Calculated properties

Crystal & Space group & System & Functional & Result \\
\hline
OSc$_3$(11$\bar{2}$0) slab & P6$_3$22, no. 182 & t$_{film}$ = 11.1 Å & HSE06 & work function 2.91 eV \\
Ag$_6$BiMg & P$\bar{6}$m2, no. 187 & $\mathrm{Cd_{Ag}}$ center (site 2 of 2), 1 of 18 replaced & r²SCAN & substitution energy -0.09 eV \\
H$_4$N$_2$Sr(110) slab & I4$_1$/amd, no. 141 & t$_{film}$ = 7.7 Å & rSCAN & computed smallest direct gap 2.950 eV \\
As$_2$Ba$_6$Pt(010) slab & C2/m, no. 12 & t$_{film}$ = 6.9 Å & rMS-RPBEl & work function 1.97 eV \\
CoLa$_4$Mg & F$\bar{4}$3m, no. 216 & $\mathrm{Fe_{Co}}$ center, 1 of 4 replaced & vdW-DF2 & density of states within about 0.4 eV of the Fermi level 1.199 states/eV per atom \\
Cu$_3$Pd$_{13}$ & Amm2, no. 38 & - & r²SCAN & density of states within about 0.4 eV of the Fermi level 1.386 states/eV per atom \\
P$_3$W$_2$ & C2/m, no. 12 & $\mathrm{Se_{P}}$ center (site 1 of 3), 1 of 18 replaced & r²SCAN & density of states within about 0.4 eV of the Fermi level 0.332 states/eV per atom \\
BaCdGa$_2$Li & C2, no. 5 & - & PBEsol & density of states within about 0.4 eV of the Fermi level 0.595 states/eV per atom \\